Simulation summary

With r2SCAN+rVV10, we obtain for the etch step (*Si)2GeF2 → the surface without it + GeF2(g) (GeF2 leaving; once the site has reacted with 1 F2; Ge in place of the reacting Si atom) on Si(100)-(2×1), with one F on each dimer atom (1.18 nm² cell) a Ge–Si distance at the saddle point, shorter of two bonds broken by the reaction of 2.74 Å, a Ge-Si interatomic distance at the saddle point, longer of two bonds the reaction breaks of 3.03 Å and a lower bound on the imaginary-mode wavenumber of the transition state of 134 cm^-1.